crystal & space group & functional & hyperbolic bandwidth [eV] & interband ε$_{2}$ averaged over 800–2500 nm \\
\hline
Hf2ZrZn & P4/mmm & r2SCAN & 0.00 & 34 \\
SrTaO3 & Pnma & r2SCAN & 0.00 & 0.21 \\
Ba1 Pd6 Sn4 & P$\bar{6}$m2 & r2SCAN & 0.00 & 42 \\
Sc2AsSe & Pmmn & r2SCAN & 0.00 & 6.8 \\
In2 Ir2 Mg3 & R$\bar{3}$m & r2SCAN & 0.00 & 25 \\
Ag1 Cu1 Sr2 & Amm2 & r2SCAN & 0.00 & 26 \\
Ca2Rh3Ir2B4 & Fmmm & r2SCAN & 0.00 & 20 \\
In1 Sb3 & P4/nmm & r2SCAN+rVV10 & 0.32 & 29 \\
Ga3 Ir5 & Cmmm & r2SCAN & 0.00 & 49 \\
Ca1 Ga2 Ir1 Pt1 & P4/nmm & r2SCAN & 0.00 & 35 \\
theta-CuGa$_{2}$ & - & r2SCAN & 0.00 & 22 \\
Au1 La2 Pd1 & Amm2 & r2SCAN & 0.00 & 28 \\
Mg2 Sn5 & Pmmn & r2SCAN & 0.00 & 83 \\
Mg1 Pd2 Tb2 & P4/mbm & r2SCAN & 0.00 & 41 \\
Sb1 Se2 Sn4 Te1 & P2/m & r2SCAN+rVV10 & 0.00 & 26 \\
Ga4Al2Bi & C2/m & r2SCAN & 0.00 & 104 \\
Sc6Mg7 & R-3m & r2SCAN & 0.00 & 31 \\
Mo1 Nb4 Ru1 & P4/mmm & r2SCAN & 0.00 & 51 \\
Ag5 Sr1 Zn7 & Imm2 & r2SCAN & 0.00 & 44 \\
Hf3 Sn1 & P6$_{3}$/mmc & r2SCAN & 0.00 & 42 \\
Ca8 In1 Pd2 & C2/m & r2SCAN & 0.00 & 35 \\
Hf3AsN & Cmcm & r2SCAN & 0.00 & 35 \\
Sc2Pt2In & P4/mbm & r2SCAN & 0.00 & 45 \\
Bi1 Ni2 Sn1 & Pmmn & r2SCAN & 0.00 & 39 \\